interstitial O at the (9 $\bar{5}$ $\bar{4}$ $\bar{3}$)/($\bar{3}$ 8 $\bar{5}$ $\bar{7}$) asymmetric grain boundary (77°) of hcp Ru, site ranked 98 of 116 from the most stable by a learned potential, 1.09 solute atoms per nm² by GGA-PBEsol (remark: not checked against measurements; may depend on the cell's size) → segregation energy E$_{seg}$, referenced to the lowest-energy site in bulk Ru (negative means segregation is favorable) -0.23 eV